Within HSE06 ΔSCF on r2SCAN+rVV10 geometries, a surface Cu atom (bonded to O, and to C of the adsorbate; 0.5 Å below the adsorbate-free surface's top heavy atom) beside intact adsorbed hexafluoroacetylacetone (enol) on clean (111)-oriented Cu₂O surface (coverage 0.81 × 10¹⁴ cm⁻²) (remark: its lab check passed, but had no case like this; another termination may be more stable; the surface is metastable, as it has a lower form; includes a rearrangement of the slab; its calibration, in a metal, may not carry over; at best metastable, as a reacted form is lower; less sure for a transition metal in a compound) is found to have an EB(Cu 2p3/2) (adsorbate-free surface E_vac = 0, calibrated to one experimental line) of 937.88 eV.
Within PBEsol ΔSCF on r2SCAN+rVV10 geometries, a surface Cu atom (bonded to 9 Cu, and to Cl and Ta of the adsorbate; 0.1 Å above the adsorbate-free surface's top heavy atom; one of 3 alike) beside the adsorbed product of the step TaCl5 → TaCl4* + Cl* on clean Cu(111) (coverage 1.14 × 10¹⁴ cm⁻²) (remark: its lab check passed, but had no case like this; the product may have lower forms) is found to have a BE(Cu 2p3/2) relative to the Fermi edge with single-line experimental calibration of 932.64 eV and an EB(Cu 2p3/2) − EB(substrate Cu 2p3/2) of -0.17 eV.